Simulation summary

PBE gives MnFePt2 (Pmmm) (remark: doubtful: it includes the strain energy of another functional's geometry) an E_f of -0.31 eV atom⁻¹.

r2SCAN+rVV10 gives HfNi2Si2 (I4/mmm) an E_f of -0.79 eV atom⁻¹.

PBEsol gives Cs3ScBr6 (Fm-3m) an E_f of -1.90 eV atom⁻¹.

r2SCAN gives Rb4PCl (P-6m2) (remark: doubtful: it includes the strain energy of another functional's geometry) an E_f of -0.85 eV atom⁻¹.

LDA gives B2AsSb (R3m) an E_f of 0.22 eV atom⁻¹.

PBE gives Zr2NbN3 (Cmmm) an E_f of -1.50 eV atom⁻¹.

revPBE predicts that Hf2GeSiO8 (I-4m2) (remark: doubtful: it includes the strain energy of another functional's geometry) has an E_f of -2.71 eV atom⁻¹.

PET-MAD-S 1.6 (machine-learned potential) gives HgSnSeTe (P-6m2) (remark: doubtful: it includes the strain energy of another functional's geometry) an E_f of -0.05 eV atom⁻¹.